Computed values

| Formula | Symmetry | Case | Functional | Remark | Energy of formation [eV] |
|---|---|---|---|---|---|
| tetragonal MoNi6Al | P4/mmm, #123 | neutral Mo-on-Al antisite, 32-site supercell, all Δμ = 0 relative to the elemental phases | DFT-HSE06 | doubtful: it includes the strain energy of another functional's geometry | 3.7 |
| orthorhombic RhCo2Ni3Al6 | Amm2, #38 | neutral Al-on-Ni antisite (site 2 of 3), 24-site supercell, all Δμ = 0 relative to the elemental phases | BEEF-vdW | doubtful: it includes the strain energy of another functional's geometry | 2.0 |
| rhombohedral Sc8As3Te3Se | R-3m, #166 | neutral H in an interstitial position, 30-site supercell, all Δμ = 0 relative to the elemental phases | DFT-PBEsol | - | -0.6 |
| tetragonal V2MoMn | P4/mmm, #123 | neutral vacancy on the Mo sublattice, 32-site supercell, all Δμ = 0 relative to the elemental phases | DFT-HSE06 | doubtful: it includes the strain energy of another functional's geometry | 3.3 |
| hexagonal BaAu3Bi3 | P63/m, #176 | neutral vacancy on the Bi sublattice, 28-site supercell, all Δμ = 0 relative to the elemental phases | DFT-PBEsol | - | 1.2 |
| monoclinic GeNO2 | Pm, #6 | neutral vacancy on the O sublattice (site 3 of 4), 32-site supercell, all Δμ = 0 relative to the elemental phases | rVV10 | - | 3.3 |
| tetragonal YbBi2O4I | P4/mmm, #123 | neutral I-on-Yb antisite, 32-site supercell, all Δμ = 0 relative to the elemental phases | DFT-PBEsol | - | 8.3 |
| rhombohedral ReAgF6 | R-3, #148 | neutral vacancy on the F sublattice, 32-site supercell, all Δμ = 0 relative to the elemental phases | SevenNet-0 (machine-learned potential) | - | 3.7 |
| triclinic Ga3AlN2Sb2 | P1, #1 | neutral vacancy on the Sb sublattice (next to 2 Al, 2 Ga and 4 Sb), 32-site supercell, all Δμ = 0 relative to the elemental phases | r2SCAN+D3(BJ)-ATM | doubtful: it includes the strain energy of another functional's geometry | 0.9 |
| trigonal Sr6ZnBi2 | P31m, #157 | neutral vacancy on the Sr sublattice (4-fold site), 27-site supercell, all Δμ = 0 relative to the elemental phases | DFT (LDA) | doubtful: it includes the strain energy of another functional's geometry | 1.0 |
| monoclinic ScCuSnS3 | P21/m, #11 | neutral interstitial Sn, 36-site supercell, all Δμ = 0 relative to the elemental phases | MACE-MPA-0 (machine-learned potential) | doubtful: the cell, or its vacuum, may be too small for this result | 1.7 |
| rhombohedral CsK2InCl6 | R3, #146 | neutral interstitial In, 40-site supercell, all Δμ = 0 relative to the elemental phases | DFT-r2SCAN | - | 1.0 |
| trigonal SnGeSiO6 | P312, #149 | neutral vacancy on the O sublattice, 27-site supercell, all Δμ = 0 relative to the elemental phases | DFT-r2SCAN | - | 5.1 |
| rhombohedral Ag6Al | R-3, #148 | neutral vacancy on the Al sublattice, in the aluminum-rich limit, using a cell of 28 atoms | DFT-r2SCAN | - | 1.1 |
| rhombohedral MgVF6 | R-3, #148 | neutral interstitial F, 32-site supercell, all Δμ = 0 relative to the elemental phases | DFT-r2SCAN | doubtful: the run may have ended in a false, metastable or unconverged electronic or spin state | -1.2 |
| tetragonal Rb2NaNbOF5 | I4mm, #107 | neutral vacancy on the Rb sublattice, 30-site supercell, all Δμ = 0 relative to the elemental phases | DFT-HSE06 | doubtful: it includes the strain energy of another functional's geometry | 0.8 |
| ScZn2SbO6 | R3 | neutral Sb-on-Sc antisite, 40-atom cell, from the pure elements | MS1 | doubtful: it includes the strain energy of another functional's geometry | 7.6 |
| tetragonal Zr4Zn3Al | P4/mmm, #123 | neutral vacancy on the Zn sublattice (site 1 of 2), 32-site supercell, all Δμ = 0 relative to the elemental phases | r2SCAN+SOC | doubtful: it includes the strain energy of another functional's geometry | 2.0 |
| orthorhombic In6P2As3Sb | Pmm2, #25 | neutral vacancy on the In sublattice (site 4 of 4), 24-site supercell, all Δμ = 0 relative to the elemental phases | DFT-r2SCAN | doubtful | 3.1 |
| B2 ScIr | Pm-3m, #221 | neutral Sc-on-Ir antisite, in the iridium-rich limit, using a cell of 32 atoms | BEEF-vdW | - | 4.4 |
| SnGePbSi5 | Cm | neutral Sn-on-Si antisite (site 3 of 3), 32-atom cell, from the pure elements | DFT-r2SCAN | - | 0.1 |
| cubic Sc6Al2N | Fm-3m, #225 | neutral H in an interstitial position, 36-site supercell, all Δμ = 0 relative to the elemental phases | DFT-HSE06 | doubtful: it includes the strain energy of another functional's geometry | -0.6 |
| tetragonal Mn8Si | I4/mmm, #139 | neutral Si-on-Mn antisite (next to 11 Mn and 1 Si), in the manganese-rich limit, using a cell of 27 atoms | MACE-MPA-0 (machine-learned potential) | - | 0.5 |
| trigonal InAl3P2As2 | P3m1, #156 | neutral Al-on-In antisite, 72-site supercell, all Δμ = 0 relative to the elemental phases | r2SCAN+D4 | - | -0.8 |